crystal  symmetry  system  theory  remark  result
cuprite (cuprous oxide)  -  Mn_{i} center  HSE06 hybrid DFT  the guest may have taken a host atom's site  nearest-neighbour Mn–O distance, charge state +1 1.90 Å; nearest-neighbour Mn–O distance, charge state 0 1.95 Å
O vacancy near the amorphous HfO2/amorphous SiO2 interface (model 2)  -  1.0 Å into the amorphous HfO2 from interface 1, total charge +2, reaction: H in the O vacancy + H on a nearby anion → the vacancy + H2  HSE06 hybrid DFT  one path at one site in one model; not checked against measurements  reverse barrier 0.16 eV
W diffusion in bulk Mo  -  -  RPBE  the same calculation in r2SCAN missed its lab check  E_m of the substitutional W–Mo vacancy pair 1.46 eV
Si-Cl scission by HF2⁻ (aq., Si(SiH3)3-Cl cluster for post-halogen-etch Si)  -  1 extra explicit H2O, etchant concentration 1 mol/L, stepwise via adduct  r²SCAN-D4/SMD//B3LYP-D4  this method missed its lab check; with so few waters the barrier may be far off  Gibbs free energy of activation ΔG‡ at 25 °C for the greatest climb from the reactants or any previously reached minimum 20.7 kJ/mol; lg(k/s⁻¹) per bond from Eyring theory at 25 °C and c(etchant) = 1 mol/L 9.2
amorphous phase of In-Ga-Zn-O with 3:1:1 cation stoichiometry  -  In atom (bonded to 5 O; 3.37 Å from the defect) at an O vacancy with one H 3.9 Å away (charge -1; as H on metal; the missing O was bonded to 2 In and 1 Zn; the metals nearest to the vacant site are Ga at 1.1 Å, Zn at 1.8 Å, Zn at 2.0 Å, In at 3.3 Å and Zn at 3.4 Å)  r2SCAN meta-GGA  not checked against measurements; a learned potential made the glass; it may ionize in a larger cell; metals trap two of the electrons, and in HSE06 such forms are almost never as stable as charge +1; without the cell's charged background, about 0.2 eV higher per unit of positive charge; with the core hole its sign may differ  In 1s XPS binding energy shift (initial-state approximation) referenced to the mean of all In sites in the defect-free film 0.10 eV; In 1s binding energy shift in the initial-state approximation, relative to the same atom without the defect -0.02 eV
clean bixbyite-type In2O3(111)  -  etch step *OH + *OH → *O + H2O(g) (H2O forming from OH and a neighbouring OH; once the site has reacted with 2 HCl), in-plane cell area of 1.78 nm²  RPBE//r²SCAN+rVV10  not checked against measurements; the initial surface may have a lower form  net energy change of the reaction ending in isolated products 1.91 eV
monoclinic zirconia  -  Ag_{Zr} center, charge 0, spin 1/2, about C1 symmetry, nucleus: Ag with 4 O at 1.94 to 2.01 Å, part of the defect, 3.02 Å from the atom with the most spin  HSE06 hybrid DFT  transition-metal guests' couplings missed their lab check; a lower, rearranged state exists  weakest principal component of the silver-107 hyperfine interaction 1.43 MHz; middle principal value of A(¹⁰⁷Ag) by magnitude 2.62 MHz; ¹⁰⁷Ag HFC tensor eigenvalue with the largest absolute value 2.90 MHz; core-polarization part of the isotropic ¹⁰⁷Ag hyperfine coupling 0.19 MHz
MgO  Fm-3m  F on O's site next to Sc on Mg's site, in its lowest form at each charge  DD-r²SCAN  the pair may not be bound; not checked against measurements  (2+/+) defect level above the top of the valence band 6.59 eV; pressure coefficient of ε(+2/+1) − E_V -1 meV/GPa; shift per unit pressure of the (+2/+1) trap depth measured from the conduction band edge, E_C − E_T 65 meV/GPa